Simulation summary

Crystal & Symmetry & Case & Theory & Remark & Result \\
\hline
gas-phase electron-impact dissociative ionization e + NbF2Cl3 → NbF2Cl2⁺ + Cl + 2e & - & - & CCSD(T)//ωB97X-D3(BJ) & not checked against measurements; some of this molecule's thresholds have a large triples correction & E_th (thermochemical, 0 K) 11.26 eV \\
H-saturated diamond(111) with every topmost C atom capped by one H & - & etch step (*C)3CH + HCl(g) → (*C)2CHCl + *CH (HCl breaking the C-C back bond), 0.88 nm² cell & HSE06-D3(BJ)//r2SCAN+rVV10 with a ωB97M-V cluster correction & not checked against measurements & adsorption energy E_ads before reaction (negative = exothermic) -0.14 eV \\
hydroxylated monoclinic HfO2(-111) slab carrying 2.3 terminal OH groups, 2.3 bridging OH groups and 2.3 H2O molecules per square nanometer of surface & - & Hf atom (bonded to 4 N, and to O of the surface) of intact adsorbed Hf(NEtMe)4, coverage 0.76 per nm² & r2SCAN ΔSCF on r2SCAN+rVV10 geometries & not checked against measurements; at best metastable, as a reacted form is lower; a bond of the surface opens; less sure for a transition metal in a compound & shift in Hf 4f7/2 binding energy from that of Hf with 4 N nearest neighbours in Hf(NEtMe)4 vapour 0.04 eV; initial-state Hf 4f7/2 binding-energy shift with respect to Hf bonded to 4 N in the gas-phase Hf(NEtMe)4 molecule 0.94 eV; final-state (screening) contribution to the Hf 4f7/2 core-level shift relative to Hf bonded to 4 N in gaseous Hf(NEtMe)4 -0.90 eV \\
added Mo atom in a-SiCN:H (H content 21 at.%) & - & charge +4, Fermi level at mid-gap, mean over cells' lowest sites & DD-PBE0 on r2SCAN geometries & not checked against measurements; the glass is a bond-switching model; the guest binds to a flaw of the glass in some cells; the glass settled further in some cells & dissolution energy with respect to a free Mo atom 1.37 eV \\
transition state of the gas-phase protolysis Ti(N(CH3)2)2Cl2 + CH3OH → Ti(N(CH3)2)2(CH3O)Cl + HCl & - & singlet path & ωB97X-D3(BJ) & - & H-Cl distance (forming bond) 1.51 Å; Mayer bond order of the forming H-Cl bond 0.58 \\
isolated Cu adatom at an Ru-alloyed B-type step edge on Cu(111) (Ru in alternate edge sites) & - & - & transition-state theory on RPBE with PBEsol's prefactor & the same calculation in r2SCAN+rVV10 missed its lab check on barriers; the added element's arrangement is assumed & edge-diffusion jump rate per path along the base of the step at 25 °C 1.4e+07 s⁻¹; edge-diffusion jump rate per path along the base of the step at 100 °C 1.6e+08 s⁻¹ \\
α-aluminium oxide & #167 & pair made of a Ge dopant on an Al site and a Ge dopant on an Al site, charge -1, spin 1/2, about C1 symmetry, nucleus: Al with 6 O at 1.82 to 1.99 Å, 2.85 Å from the atom with the most spin & hybrid DFT (HSE06) & this charge is never the stable one & ²⁷Al nuclear quadrupole coupling constant (NQCC) 3.24 MHz; η_Q 0.58; N↑ − N↓ in the atom's Voronoi cell -0.002 electrons; spin-up minus spin-down s occupation in the atom's PAW sphere -0.001 electrons; atomic p spin population ρ_p (PAW sphere) -0.001 electrons \\
β-Si3N4(0001) functionalized with NH2 at 6.0/nm² and NH at 6.0/nm² & - & band of the symmetric N-H stretch of hydrogen-bonded NH2 bonded to Hf and Si (one mode per cell) at the reacting site before the step N-H* + N-HfCl3* → (N)2HfCl2* + HCl (earlier: HfCl4 binds at N-H and loses Cl as HCl), 1.5 nm² cell & r2SCAN+rVV10 & such values missed their lab check in r2SCAN+rVV10 & harmonic vibrational wavenumber ν̃ 3378 cm⁻¹; harmonic wavenumber ν̃ of the deuterated analogue (D instead of H) 2446 cm⁻¹ \\
gallium vacancy near the interface of Si3N4 with the two polar faces of Al0.25Ga0.75N & - & 0.7 Å into the Al0.25Ga0.75N from interface 1, the metal face, (0001), of Al0.25Ga0.75N against Si3N4, at a site bonded to 4 N & HISS & one site in one model; shallow levels aren't counted; includes a wider rearrangement of the stack & stable charge state at the VBM of Al0.25Ga0.75N 4 e; favored charge state under n-type-limit conditions, E_F = E_C of Al0.25Ga0.75N -3 e \\
amorphous indium gallium oxide with an atomic In:Ga ratio of 2:1 & - & O atom (bonded to 3 In and 1 Ga; 3.39 Å from the defect) at an O vacancy holding one H (charge +1; as H on metal; the missing O was bonded to 1 In and 2 Ga; nearest metals In at 1.6 Å, Ga at 1.9 Å, Ga at 3.2 Å, In at 3.2 Å and Ga at 3.3 Å) & DFT (r2SCAN) & such values missed their lab check; a learned potential made the glass; includes a lasting rearrangement of the glass & electric quadrupole coupling constant C_Q of the O-17 nucleus 2.24 MHz; asymmetry parameter η of the electric field gradient tensor 0.52 \\
Pt at the coincidence interface of Rh(111) with O-terminated α-quartz SiO2(0001) & - & one solute atom per 0.81 nm², matched at 13:4 surface cells, rotated by 13.9°, SiO2 strained by -1.5% and -1.5% & RPBE & not checked against measurements; an idealized interface, with no sites tried inside the SiO2 & E_seg at the most favorable segregation site, relative to a substitutional site in bulk Rh (negative if bound) -0.17 eV \\
amorphous InGaZnO_x (In/Ga/Zn molar ratio 2/3/1) & - & O atom (neighbours Zn at 2.00 Å (which has 4 O), Ga at 2.05 Å (5 O), In at 2.15 Å (6 O), In at 2.32 Å (6 O)), defect-free, quenched sample 2, 1 eV broadening, energy scale calibrated to ZnO's measured peak & r2SCAN with a full core hole & such values missed their lab check; a learned potential made the glass & oxygen K-edge XAS onset (0.25 Mb cross-section threshold) 532.23 eV; normalized first moment of the O K-edge XAS spectrum over 528–548 eV 538.18 eV; position of the 1st of 3 absorption peaks at the O K edge 534.3 eV; O K-edge absorption peak energy (2nd of 3 peaks) 539.6 eV; energy position of peak 3 of 3 in the O K-edge absorption spectrum 547.0 eV \\
reaction Al(CH3)ClF* → Al(CH3)F* + Cl* on Al-terminated D023-ZrAl3(110) & - & - & harmonic transition-state theory on RPBE//rev-vdW-DF2 & - & log10(k_f/s⁻¹) at 200 °C 11.5; log10(k_f/s⁻¹) at 300 °C 11.7; log10(k_f/s⁻¹) at 400 °C 11.9; log10 of the reverse rate constant in s⁻¹ at 300 °C, per site at unit coverages 11.2; log10 of the reaction probability per gas-surface collision at 300 °C 0.0 \\
C substituting for Si at the Σ3 (111)[1-10] symmetric tilt grain boundary in diamond-cubic Si & - & charge 0, one solute atom per 1.16 nm² & DFT (PBEsol) & not checked against measurements & E_seg at the most favorable segregation site, relative to a substitutional site in bulk Si (negative if bound) 0.17 eV \\
amorphous In-Ga oxide (In:Ga = 3:1) & - & O atom (bonded to 3 In and 1 Ga; 2.55 Å from the defect) at interstitial H (charge -1; as H on metal; nearest metals In at 1.8 Å, In at 2.1 Å, In at 2.3 Å, In at 2.8 Å and In at 3.5 Å) & LAK on r2SCAN geometries & such values missed their lab check; a learned potential made the glass; usually not the lowest form at this charge & electric quadrupole coupling constant C_Q of the O-17 nucleus 2.30 MHz \\
the reaction BH3* → BH2* + H* on Mo(110) precovered with 2.3 (Cp) per nm² & - & 1.75 nm² cell & optB88-vdW//rev-vdW-DF2 & the same calculation in rev-vdW-DF2 missed its lab check on clean surfaces' barriers; the barrier may be too high, as the path starts above the reactants' lowest state & transition-state energy relative to the adsorbed reactant 0.56 eV; activation energy of the reverse reaction from the separately adsorbed products 0.58 eV \\